1. NaCaCdP in F-43m: PBEsol Poisson's ratio ν_H in the Hill approximation 0.273, polycrystalline longitudinal sound velocity 4.252 km/s, aggregate shear-wave velocity V_S 2.376 km/s, Debye temperature Θ_D from the average sound velocity 279.3 K
2. Zr6ZnSn in Pm-3: PBEsol Poisson's ratio ν_H in the Hill approximation 0.278, polycrystalline longitudinal sound velocity 4.997 km/s, aggregate shear-wave velocity V_S 2.770 km/s, Debye temperature Θ_D from the average sound velocity 334.0 K
3. vacancy-ordered double perovskite Rb2SnCl6 in Fm-3m: PBEsol Poisson's ratio ν_H in the Hill approximation 0.272, polycrystalline longitudinal sound velocity 2.628 km/s, aggregate shear-wave velocity V_S 1.471 km/s, Debye temperature Θ_D from the average sound velocity 159.5 K
4. rock-salt CaSe in Fm-3m: PBEsol Poisson's ratio ν_H in the Hill approximation 0.227, polycrystalline longitudinal sound velocity 5.023 km/s, aggregate shear-wave velocity V_S 2.984 km/s, Debye temperature Θ_D from the average sound velocity 335.3 K
5. TaRuZnNi in Pmmm: PBEsol Poisson's ratio ν_H in the Hill approximation 0.349, polycrystalline longitudinal sound velocity 5.120 km/s, aggregate shear-wave velocity V_S 2.468 km/s, Debye temperature Θ_D from the average sound velocity 346.5 K
6. L10 PdCu: PBEsol Poisson's ratio ν_H in the Hill approximation 0.371
7. ZrPdSi in F-43m: PBEsol Poisson's ratio ν_H in the Hill approximation 0.321, polycrystalline longitudinal sound velocity 5.877 km/s, aggregate shear-wave velocity V_S 3.018 km/s, Debye temperature Θ_D from the average sound velocity 381.8 K
8. ScRhPtAu in Pmmm: PBEsol Poisson's ratio ν_H in the Hill approximation 0.301, polycrystalline longitudinal sound velocity 4.715 km/s, aggregate shear-wave velocity V_S 2.515 km/s, Debye temperature Θ_D from the average sound velocity 334.7 K
9. LaY2Sn in P4mm: r2SCAN Poisson's ratio ν_H in the Hill approximation 0.273, polycrystalline longitudinal sound velocity 3.795 km/s, aggregate shear-wave velocity V_S 2.122 km/s, Debye temperature Θ_D from the average sound velocity 224.1 K
10. platinum diselenide (PtSe2) in Fd-3m: r2SCAN Poisson's ratio ν_H in the Hill approximation 0.286, polycrystalline longitudinal sound velocity 3.155 km/s, aggregate shear-wave velocity V_S 1.727 km/s, Debye temperature Θ_D from the average sound velocity 199.1 K
11. AgTaPt2 in Pmm2: PBEsol Poisson's ratio ν_H in the Hill approximation 0.353, polycrystalline longitudinal sound velocity 4.365 km/s, aggregate shear-wave velocity V_S 2.083 km/s, Debye temperature Θ_D from the average sound velocity 277.9 K
12. Y3AlO in Pm-3m: HISS Poisson's ratio ν_H in the Hill approximation 0.243, polycrystalline longitudinal sound velocity 5.830 km/s, aggregate shear-wave velocity V_S 3.396 km/s, Debye temperature Θ_D from the average sound velocity 407.0 K
13. Ni8LiCu3 in P-3m1: PBEsol Poisson's ratio ν_H in the Hill approximation 0.304, polycrystalline longitudinal sound velocity 5.853 km/s, aggregate shear-wave velocity V_S 3.106 km/s, Debye temperature Θ_D from the average sound velocity 470.5 K
14. ordered Mg0.5Zn0.5RbF3 in Fm-3m: PBEsol Poisson's ratio ν_H in the Hill approximation 0.271, polycrystalline longitudinal sound velocity 5.311 km/s, aggregate shear-wave velocity V_S 2.978 km/s, Debye temperature Θ_D from the average sound velocity 413.3 K
15. AgCuAu2 in Pmm2: PBEsol Poisson's ratio ν_H in the Hill approximation 0.394, polycrystalline longitudinal sound velocity 3.679 km/s, aggregate shear-wave velocity V_S 1.540 km/s, Debye temperature Θ_D from the average sound velocity 207.4 K
16. BaPdF6 in Fm-3m: PBEsol Poisson's ratio ν_H in the Hill approximation 0.351
17. Hf3VN in Pm-3m: PBEsol Poisson's ratio ν_H in the Hill approximation 0.256, polycrystalline longitudinal sound velocity 5.064 km/s, aggregate shear-wave velocity V_S 2.899 km/s, Debye temperature Θ_D from the average sound velocity 376.3 K
18. CsK2Bi in Fm-3m: r2SCAN Poisson's ratio ν_H in the Hill approximation 0.220, polycrystalline longitudinal sound velocity 2.458 km/s, aggregate shear-wave velocity V_S 1.472 km/s, Debye temperature Θ_D from the average sound velocity 139.0 K
19. HfAgGa in Amm2: PBEsol Poisson's ratio ν_H in the Hill approximation 0.290, polycrystalline longitudinal sound velocity 4.382 km/s, aggregate shear-wave velocity V_S 2.384 km/s, Debye temperature Θ_D from the average sound velocity 305.3 K
20. Sc6Sn2N in Fm-3m: PBEsol Poisson's ratio ν_H in the Hill approximation 0.282, polycrystalline longitudinal sound velocity 5.445 km/s, aggregate shear-wave velocity V_S 2.998 km/s, Debye temperature Θ_D from the average sound velocity 369.7 K
21. Be4IrTl in F-43m: PBEsol Poisson's ratio ν_H in the Hill approximation 0.322, polycrystalline longitudinal sound velocity 4.834 km/s, aggregate shear-wave velocity V_S 2.480 km/s, Debye temperature Θ_D from the average sound velocity 372.1 K
22. Ba4O3F in Pm-3m: LDA Poisson's ratio ν_H in the Hill approximation 0.294, polycrystalline longitudinal sound velocity 4.747 km/s, aggregate shear-wave velocity V_S 2.564 km/s, Debye temperature Θ_D from the average sound velocity 314.9 K
23. InGa2Zn in Pmmm: PBEsol Poisson's ratio ν_H in the Hill approximation 0.404, polycrystalline longitudinal sound velocity 3.228 km/s, aggregate shear-wave velocity V_S 1.296 km/s, Debye temperature Θ_D from the average sound velocity 163.7 K
24. Cu3AsSe4 in P-43m: PBEsol Poisson's ratio ν_H in the Hill approximation 0.390, polycrystalline longitudinal sound velocity 4.196 km/s, aggregate shear-wave velocity V_S 1.780 km/s, Debye temperature Θ_D from the average sound velocity 215.4 K; vs measured: Cu3AsSe4 (I-42m): longitudinal speed of sound = 3.5 km/s (298 K, ultrasound), transverse speed of sound = 2.1 km/s (298 K, ultrasound); Cu3AsSe4 (sphalerite, F-43m): Debye temperature = 169 K